Simulation summary

r²SCAN gives Y2Ga3 in #71 a K0 of 74 GPa. r²SCAN+DMFT at 600 K with a fixed double counting predicts that CoMnTa2Te4 in #31 (double counting: fixed, bands: r2scan, kelvin: 600) has a spectral weight on magnetic ions normalised to the total at the poorer edge of the DMFT energy gap, assigned 0 if there is no gap or a broad band sets it of 0.00 %. r²SCAN+rVV10 predicts that CsCe(CO3)2 in #15 (remark: the magnetic order is undecided) has a maximum atomic magnetic moment μ_max of 0.95 μ_B, a volume magnetization μ0M of 0.08 T and an energy by which FM order is favored over the best competing order of 0.0 meV per magnetic atom. r²SCAN+rVV10 gives HgPd3Te4 in P-3m1 a density of 8.93 g/cm3, an E_compound − E_competing phases of 89 meV atom⁻¹, an E_coh of 3.27 eV per atom and a N(EF) of 0.52 per eV per atom. r²SCAN+rVV10 predicts that HgGe2Bi2 in #11 has a formation energy of 0.05 eV per atom. GGA-PBEsol gives VCu in #11 a formation energy of 0.01 eV per atom. r²SCAN+rVV10 gives RhGa3P2 in #194 a density of 6.12 g/cm3, an E_compound − E_competing phases of 368 meV atom⁻¹, an E_coh of 3.89 eV per atom and a N(EF) of 0.30 per eV per atom. r²SCAN+rVV10 predicts that Zn3SnO5 in #31 has a density of 6.26 g/cm3, an E_compound − E_competing phases of 14 meV atom⁻¹ and an E_coh of 4.28 eV per atom. r²SCAN gives W3O5 in #62 a density of 10.20 g/cm3, an E_compound − E_competing phases of 91 meV atom⁻¹ and an E_coh of 6.64 eV per atom. HSE predicts that MoAgAsS in P3m1 has a theoretical direct gap Eg^dir of 1.36 eV. r²SCAN+rVV10 gives Nb4Mn8AlSn3 in #221 a theoretical band-gap energy of 0.00 eV. r²SCAN predicts that the (100) surface of Sc2S3 in Fddd has a VBM depth below vacuum of 5.83 eV. r²SCAN+rVV10 gives Ag2GaIO6 in R3 a volume per atom of 12.8 A^3/atom. r²SCAN+rVV10 predicts that iodine trifluoride in #62 has a density of 4.43 g/cm3, an E_compound − E_competing phases of 131 meV atom⁻¹ and an E_coh of 2.45 eV per atom. r²SCAN+rVV10 gives LiZnSb in F-43m a G-modulus of 37 GPa and a Young's modulus (Y) of 90 GPa. r²SCAN+rVV10 gives Sc2Be3C3 in #194 a volume per atom of 9.5 A^3/atom. r²SCAN gives stannite CuZn2InS4 in #121 a G-modulus of 31 GPa and a Young's modulus (Y) of 83 GPa. r²SCAN predicts that NbFe2Rh3 in #129 has a density of 10.16 g/cm3, an E_compound − E_competing phases of 74 meV atom⁻¹, an E_coh of 5.66 eV per atom and a N(EF) of 0.43 per eV per atom. r²SCAN+U gives NaFe3Pd2O9 in #167 a net magnetization after relaxing the spin orientations of 0.00 T and a net magnetic moment per magnetic atom with unconstrained spin directions of 0.00 μ_B. PBEsol+DMFT at 600 K with a fixed double counting, paramagnetic predicts that gamma′-tetranickel nitride (double counting: fixed, kelvin: 600) has an Eg (DMFT, paramagnetic) of 0.0 eV, a DMFT mass renormalization of 2.20, a γ per formula unit (DMFT) of 48.1 mJ/(mol K²), a largest long-lived local moment along one axis in paramagnetic DMFT of 0.60 μ_B and a largest single-axis instantaneous local moment from dynamical mean-field theory of 1.07 μ_B. HSE gives rock-salt cesium hydride in #225 a theoretical band-gap energy of 3.22 eV. In experiments on it, the band gap is 4.4 eV (at zero pressure). r²SCANh predicts that CaCrSb in P4/nmm has a theoretical band-gap energy of 0.74 eV. r²SCAN+rVV10 predicts that Bi2Sn2O5 in #4 has a formation energy of -1.50 eV per atom. MS2 gives rock-salt ScAs in Fm-3m a magnetization M of 0.00 μ_B/atom.